Simulation summary

hydroxylated (-111) surface of monoclinic HfO2 with 2.3 terminal and 2.3 bridging OH groups per nm², C atom (in C2H7N, which has no bond to the surface; bonded to 3 H and N; one of 2 alike) of reacted Zr(NMe2)4 (split into C6H18N3Zr (on Hf and O) and C2H7N (with H from the slab, with no bond to the surface)), surface concentration Γ = 0.76 nm⁻²; PBEsol ΔSCF on r²SCAN+rVV10 geometries (remark: its lab check passed, but had no case like this; other products may be lower); C 1s binding energy (referenced to the vacuum level of the adsorbate-free surface, calibrated to one measured line) 290.69 eV
hydroxylated α-Al2O3(0001) (15.3 bridging OH/nm²), C atom (in C2H6Al; bonded to 3 H and Al; one of 2 alike) of the adsorbed product of the step O-H* + AlMe3 → O-AlMe2* + CH4, surface concentration Γ = 0.73 nm⁻²; r²SCAN ΔSCF on r²SCAN+rVV10 geometries (remark: its lab check passed, but had no case like this; the product may have lower forms); C 1s binding energy (referenced to the vacuum level of the adsorbate-free surface, calibrated to one measured line) 286.96 eV
dehydrated amorphous SiO2 with strained, exposed Si sites and 1.4 free OH/nm², C atom (bonded to 3 H and Hf) of intact adsorbed Hf(MeCp)2Me(OMe), surface concentration Γ = 0.69 nm⁻²; PBEsol ΔSCF on r²SCAN+rVV10 geometries (remark: its lab check passed, but had no case like this; one small patch, and a learned potential made the glass; the surface is metastable, as it has a lower form); C 1s binding energy (referenced to the vacuum level of the adsorbate-free surface, calibrated to one measured line) 288.28 eV
β-Si3N4 (0001) with surface densities of 6.0 nm⁻² for NH2 and 6.0 nm⁻² for NH, C atom (in C3H9AlNO; bonded to 3 H and C; one of 2 alike) of the adsorbed product of the step N-AlMe(OiPr)* + NH3 → N-Al(NH2)(OiPr)* + CH4 (earlier: AlMe2(OiPr) monomer binds at N-H and loses Me as CH4), surface concentration Γ = 0.67 nm⁻²; PBEsol ΔSCF on r²SCAN+rVV10 geometries (remark: its lab check passed, but had no case like this; the product may have lower forms); C 1s binding energy (referenced to the vacuum level of the adsorbate-free surface, calibrated to one measured line) 288.77 eV